Simulation summary

compound	symmetry	functional	result
Na2TbAcSe4	No. 10	r²SCAN+rVV10	nearest neighbours (Tb–Se) 2.90 Å; nearest neighbours (Na–Se) 2.99 Å; nearest neighbours (Ac–Se) 3.06 Å
C4H12F6N2Si	C2/c	r²SCAN+rVV10	nearest neighbours (N–H) 1.03 Å; nearest neighbours (H–C) 1.09 Å; nearest neighbours (Si–F) 1.69 Å
C10H12O4	No. 2	r²SCAN+rVV10	nearest neighbours (C–H) 1.08 Å; nearest neighbours (C–O) 1.22 Å
C4H6ClN3O4	No. 14	r²SCAN+rVV10	nearest neighbours (H–N) 1.02 Å; nearest neighbours (C–H) 1.08 Å; nearest neighbours (C–N) 1.32 Å; nearest neighbours (O–Cl) 1.44 Å
K2ZrOsO6	No. 225	r2SCAN	nearest neighbours (Os–O) 1.91 Å; nearest neighbours (Zr–O) 2.09 Å; nearest neighbours (K–O) 2.83 Å
Zr4FeAg	No. 124	r2SCAN	nearest neighbours (Zr–Fe) 2.67 Å; nearest neighbours (Ag–Ag) 2.83 Å
CaAl2Si3O10	No. 9	r2SCAN	nearest neighbours (Si–O) 1.57 Å; nearest neighbours (Al–O) 1.72 Å; nearest neighbours (Ca–O) 2.40 Å
SrRhSn3	No. 107	r2SCAN	nearest neighbours (Rh–Sn) 2.55 Å; nearest neighbours (Sr–Sn) 3.50 Å
Cs6TeBr4	Cmcm	r²SCAN+rVV10	nearest neighbours (Cs–Br) 3.49 Å; nearest neighbours (Cs–Te) 3.67 Å
LaYC4	No. 12	r2SCAN	nearest neighbours (C–C) 1.29 Å; nearest neighbours (Y–C) 2.46 Å; nearest neighbours (La–C) 2.63 Å
Tm3B5O12	No. 53	r2SCAN	nearest neighbours (B–O) 1.40 Å; nearest neighbours (Tm–O) 2.15 Å
NaZnMoO4(OH)	No. 62	r2SCAN	nearest neighbours (O–H) 0.97 Å; nearest neighbours (Mo–O) 1.75 Å; nearest neighbours (Zn–O) 1.94 Å; nearest neighbours (Na–O) 2.28 Å
RaFe2P2	No. 139	r2SCAN	nearest neighbours (Fe–P) 2.32 Å; nearest neighbours (Ra–P) 3.45 Å
MgHf4InN2	No. 187	r2SCAN	nearest neighbours (Hf–N) 2.24 Å; nearest neighbours (Hf–In) 3.08 Å; nearest neighbours (Mg–Hf) 3.18 Å
RbKOsCl6	No. 149	r²SCAN+rVV10	nearest neighbours (Os–Cl) 2.34 Å; nearest neighbours (K–Cl) 3.06 Å; nearest neighbours (Rb–Cl) 3.25 Å
SrFe2Si2	No. 139	r2SCAN	nearest neighbours (Fe–Si) 2.32 Å; nearest neighbours (Sr–Si) 3.31 Å
PdV4Te8	No. 166	r²SCAN+rVV10	nearest neighbours (V–Te) 2.73 Å; nearest neighbours (Pd–Te) 2.76 Å
TaMn	No. 221	r2SCAN	nearest neighbours (Ta–Mn) 2.64 Å
C16H14FeN2O4S	No. 2	r²SCAN+rVV10	nearest neighbours (H–C) 1.08 Å; nearest neighbours (H–O) 1.08 Å; nearest neighbours (C–O) 1.15 Å; nearest neighbours (N–C) 1.34 Å; nearest neighbours (C–S) 1.75 Å; nearest neighbours (Fe–C) 1.75 Å
CePu2PN5	No. 140	r2SCAN	nearest neighbours (P–N) 1.65 Å; nearest neighbours (Pu–N) 2.37 Å; nearest neighbours (Ce–N) 2.69 Å
Ag4Te3Se2	No. 12	r²SCAN+rVV10	nearest neighbours (Te–Se) 2.58 Å; nearest neighbours (Ag–Se) 2.59 Å; nearest neighbours (Ag–Te) 2.69 Å
Zn3(PO4)2·H2O	No. 14	r2SCAN	nearest neighbours (H–O) 0.98 Å; nearest neighbours (P–O) 1.51 Å; nearest neighbours (Zn–O) 1.88 Å
V4Fe5Zn	No. 123	r2SCAN	nearest neighbours (V–Fe) 2.46 Å; nearest neighbours (Fe–Zn) 2.56 Å
Ba2MgAu4Si3	No. 115	r2SCAN	nearest neighbours (Au–Si) 2.59 Å; nearest neighbours (Mg–Au) 2.67 Å; nearest neighbours (Ba–Au) 3.44 Å